Computed values

YSb5O12 [R-3m, rhombohedral] | r²SCAN | ⟨V_Bader⟩(Y) 12.7 Å3 | ⟨V_Bader⟩(Sb) 13.8 Å3 | ⟨V_Bader⟩(O) 13.5 Å3
LiTl2MnBr5 [Cmc2_1, orthorhombic] | r2SCAN+U+rVV10 | m_e* (DOS) 1.4 m_0 | conduction band effective density of states N_c at 300 K 4.2e+19 cm⁻³ | energy separation to the next conduction band of the same spin 0.45 eV | hole effective mass 1.1 m_0 | hole density-of-states effective mass 1.2 m_0 | 300 K effective density of valence-band states N_V 3.3e+19 cm⁻³
HfFe4Ag [F-43m, cubic] | r²SCAN | Hf-site μ_spin magnitude (incl. SOC) 0.55 Bohr magnetons | Fe-site μ_spin magnitude (incl. SOC) 2.64 Bohr magnetons | total spin magnetic moment with spin-orbit coupling 9.18 μB per formula unit
C8H14F3PS [P-1, triclinic] | r2SCAN+rVV10 | E above hull 196 meV/atom | cohesive energy of the solid 4.20 eV/atom | crystallographic density D_x 1.48 g/cm³